GePBr in Pnma, no. 62, selenium-on-bromine substitution by the study of a defect (r²SCAN+rVV10, against HSE06's band edges, with one trapped carrier's self-interaction removed) => defect formation energy for a midgap Fermi level, minimized over the allowed atomic chemical potentials 1.01 eV
Ca6Cu5AgBiP5 in P-62m, no. 189 by r2SCAN meta-GGA => shear modulus 47 GPa, elastic modulus (E) 116 GPa
MgTi3O6 in R-3, no. 148 by r²SCAN+U => shear modulus 90 GPa, elastic modulus (E) 225 GPa
Er3Ru2GaGe2 in C2/m by r2SCAN meta-GGA (remark: 4f moments left out) => net spin moment 0.0 μB/atom
V3O7 in C2, no. 5, (201) surface by r2SCAN meta-GGA (remark: perhaps lowered by a distortion) => surface formation energy 0.3 J/m^2
OsPt2Sb2As2Te2 in Pca2_1, no. 29, temperature: 300 by Boltzmann equation in PET-MAD, on a structure that the potential relaxed and DFT didn't (remark: without scattering by electrons) => lattice thermal conductivity along the b axis at 300 K from the Boltzmann transport equation with a machine-learning potential 8.51 W/mK, lattice thermal conductivity along [001] at 300 K obtained by solving the BTE with MLIP force constants 11.76 W/mK
Nb3V5O20 in P4, no. 75 by r2SCAN meta-GGA => ΔHf -2.6 eV/atom
Ga24B8N31F in P1, no. 1 by HSE06 hybrid DFT => calculated band-gap energy 2.2 eV
CaGaAlTe4 in I-4, no. 82 by r²SCAN+rVV10 => bulk elastic modulus 23 GPa
La3SmInSbAs3 in P4/nmm, no. 129 by r2SCAN meta-GGA => V/N 30 Å³ per atom
Ba5Mo4O16(AsO4) in P-1, no. 2 by r²SCAN+U => V/N 17 Å³ per atom
Nb14S5 in Pnma, no. 62 by r2SCAN meta-GGA => theoretical density 7.76 g cm⁻³, E_hull (compound itself excluded from the hull) -10 meV per atom, cohesive energy 6.17 eV/atom, electronic density of states at the Fermi level N(EF) 0.50 per eV per atom
LaNbO4 in I4_1/amd, no. 141 by r²SCAN+rVV10 => theoretical density 5.00 g cm⁻³, E_hull (compound itself excluded from the hull) 101 meV per atom, cohesive energy 7.10 eV/atom; vs measured: LaNbO4 (monoclinic, C2/c): density = 5.906 g/cm³ (powder, X-ray density, XRD unit cell)
CaMgS2 in R-3m, no. 166 by r2SCAN meta-GGA => calculated smallest direct gap 4.20 eV
MgS in Pnma, no. 62 by HSE06 hybrid DFT => calculated smallest direct gap 4.31 eV
RbIn3Ta3WO12 in R-3m, no. 166, (0001) surface by r2SCAN meta-GGA => surface formation energy 0.9 J/m^2